Computed values

Crystal  Space group  System  Functional  Electronic DOS in a window of about ±0.2 eV centered on the Fermi energy [states/eV per atom]
ScHfN  P3m1, #156  (11$\bar{2}$0) facet, 8.0 Å film  optB88-vdW  0.867
silver(II,III) oxide (Ag$_{3}$O$_{4}$)  -  (010) thin film, about 9 Å thick, with S for the outermost O  DFT-LDA  0.436